Simulation summary

With transition-state theory on RPBE with r²SCAN+rVV10's prefactor, we obtain for a single Co atom adsorbed on the Cu(100) surface at a biaxial tensile strain of 3% (remark: not checked against measurements) a Γ_hop per path in the easiest direction at 25 °C of 79 s⁻¹, a Γ_hop per path in the easiest direction at 100 °C of 11000 s⁻¹, a Γ_hop per path in the easiest direction at 250 °C of 3.1e+06 s⁻¹ and a Γ_hop per path in the easiest direction at 400 °C of 7.2e+07 s⁻¹.